ordered PbZnSe1.5Te0.5 (C2, no. 5)
functional: r²SCAN
wavenumber of the lowest-lying optical phonon at the Brillouin zone centre (negative if imaginary): 26.91 cm⁻¹
average high-frequency dielectric constant: 8.134
direction-averaged n(0): 2.852